Computed values

Y3Au2Al3 [P-62m]
functional: r2SCAN
electric field gradient (EFG) Vzz at yttrium nuclei: 4.82 ×10²¹ V/m²
(Vxx − Vyy)/Vzz at the Y site: 0.71
electric field gradient (EFG) Vzz at aluminum nuclei: -1.85 ×10²¹ V/m²
(Vxx − Vyy)/Vzz at the Al site: 0.06
Al quadrupolar coupling magnitude: 6.54 MHz
Al NQR frequency ν_NQR (highest line): 1.96 MHz

ScNiIn2 [I4/mmm]
functional: r2SCAN
electric field gradient (EFG) Vzz at scandium nuclei: 0.56 ×10²¹ V/m²
(Vxx − Vyy)/Vzz at the Sc site: 0.00
Sc quadrupolar coupling magnitude: 2.97 MHz
Sc NQR frequency ν_NQR (highest line): 0.637 MHz
electric field gradient (EFG) Vzz at nickel nuclei: 0.22 ×10²¹ V/m²
(Vxx − Vyy)/Vzz at the Ni site: 0.00

SrInF5 [C2/c]
functional: r2SCAN
electric field gradient (EFG) Vzz at strontium nuclei: 3.52 ×10²¹ V/m²
(Vxx − Vyy)/Vzz at the Sr site: 0.40
Sr quadrupolar coupling magnitude: 26.0 MHz
Sr NQR frequency ν_NQR (highest line): 4.27 MHz
electric field gradient (EFG) Vzz at indium nuclei: -5.04 ×10²¹ V/m²
(Vxx − Vyy)/Vzz at the In site: 0.74

InNb6Te3Se5 [P-6]
functional: r2SCAN
electric field gradient (EFG) Vzz at indium nuclei: -3.71 ×10²¹ V/m²
(Vxx − Vyy)/Vzz at the In site: 0.00
In quadrupolar coupling magnitude: 69.2 MHz
In NQR frequency ν_NQR (highest line): 11.5 MHz
electric field gradient (EFG) Vzz at tellurium nuclei: 4.98 ×10²¹ V/m²
(Vxx − Vyy)/Vzz at the Te site: 0.41